Calculated properties

* MgZr4 in C2/m: r2SCAN heat of formation 0.1 eV atom⁻¹
* PtAu2InBi in P3m1: r2SCAN+rVV10 heat of formation 0.0 eV atom⁻¹
* V4Pd in Fmmm: SevenNet-l3i5 (machine-learned potential) heat of formation -0.1 eV atom⁻¹
* V3GeN2 in P63/mmc: PBEsol heat of formation -1.0 eV atom⁻¹
* AlIrMnNb in F-43m: MACE-MPA-0 (machine-learned potential) heat of formation -0.5 eV atom⁻¹
* AlCo3Ti2 in Cmmm: PBEsol heat of formation -0.5 eV atom⁻¹
* TiSb2O6F2 in P-3m1: r2SCAN+D3(BJ) heat of formation -2.0 eV atom⁻¹
* Zn2CdPbSe4 in P3m1: MACE-MPA-0 (machine-learned potential) heat of formation -0.6 eV atom⁻¹
* CdZr2Mo in P4/mmm: r2SCAN heat of formation -0.1 eV atom⁻¹
* Nb2TaCN2 in P-3m1: PBEsol heat of formation -1.0 eV atom⁻¹
* Pb2Se3 in R-3m: r2SCAN (remark: doubtful: it includes the strain energy of another functional's geometry) heat of formation -0.3 eV atom⁻¹
* TlSeS in P2_1/c: PET-MAD-S 1.6 (machine-learned potential) heat of formation -0.1 eV atom⁻¹
* MoNb2TaAs4 in Pmm2: SCAN (remark: doubtful: it includes the strain energy of another functional's geometry) heat of formation -0.6 eV atom⁻¹
* Ag2MgGeSe2Te2 in P1: PET-MAD-S 1.6 (machine-learned potential) heat of formation -0.3 eV atom⁻¹
* Mg2Co2Pb in P4/mbm: PBEsol heat of formation 0.2 eV atom⁻¹
* Li2BeSi in F-43m: PBEsol heat of formation -0.2 eV atom⁻¹
* Pd2PtCoSi5 in P3m1: PET-OMat-S (machine-learned potential) heat of formation -0.3 eV atom⁻¹
* NiPdGe in P4/nmm: SevenNet-l3i5 (machine-learned potential) heat of formation -0.5 eV atom⁻¹
* LaRu2Zn2C in P4/mmm: optB88-vdW heat of formation -0.3 eV atom⁻¹
* Ga4Pd3CoSr2 in P-4m2: MS-PBEl (remark: doubtful: it includes the strain energy of another functional's geometry) heat of formation -0.6 eV atom⁻¹
* V2Hf3O10 in R-3m: OFR2 (remark: doubtful: it includes the strain energy of another functional's geometry) heat of formation -3.0 eV atom⁻¹
* In5AgLa in P4/mmm: HSE06 heat of formation -0.3 eV atom⁻¹
* MoZrS2Te2 in P3m1: RPA@r2SCAN heat of formation -0.9 eV atom⁻¹
* anti-Ruddlesden–Popper Ca4As2O in I4/mmm: r2SCAN heat of formation -2.0 eV atom⁻¹
* CuNi4Pt3 in I4/mmm: PBEsol heat of formation -0.1 eV atom⁻¹
* Ti2WZr2C5 in R3m: PBEsol heat of formation -0.7 eV atom⁻¹
* Sr4Ca2SnGeTe8 in C2/m: mBEEF (remark: doubtful: it includes the strain energy of another functional's geometry) heat of formation -1.4 eV atom⁻¹
* C26H12S8 in P-1: rVV10 heat of formation 0.0 eV atom⁻¹
* Sr2Pt2SiGe5 in Amm2: rMS-RPBEl (remark: doubtful: it includes the strain energy of another functional's geometry) heat of formation -0.6 eV atom⁻¹
* L10 FePd in P4/mmm: PET-OMat-S (machine-learned potential) heat of formation -0.1 eV atom⁻¹
* CuFeSr2P2 in P-6m2: HSE06 (remark: not the ground state) heat of formation -0.8 eV atom⁻¹
* PdGeS2Te in C2/m: rev-vdW-DF2 heat of formation -0.3 eV atom⁻¹